Computed values

AuRbS (space group Cmcm), (100)-oriented surface, 13.2 Å slab; PBEsol+D3(BJ); ionization energy 4.41 eV